Compound & Case & Functional & Remark & QCC C_Q for In-115 [MHz] \\
\hline
In-Zn-O in the amorphous phase (In:Zn at. ratio 2:1) & In atom (bonded to 5 O; 3.96 Å from the defect) at interstitial H (charge -1; as H on metal; nearest metals Zn at 1.6 Å, Zn at 1.8 Å, Zn at 2.9 Å, In at 2.9 Å and In at 3.1 Å) & HSE06 on r2SCAN geometries & such values missed their lab check, which had only other elements; a learned potential made the glass; usually not the lowest form at this charge & -73 \\